Computed values

At the DFT (r2SCAN) level, the (100) surface plane of MnCoP in Pnma (top layer Mn, then Co) shows a displacement of surface manganese atoms away from the middle of the slab of -0.18 Å.
At the DFT (r2SCAN) level, the (112) surface plane of BaGa4 in I4/mmm (top layer Ga, then BaGa2) shows a displacement of surface gallium atoms away from the middle of the slab of -0.20 Å.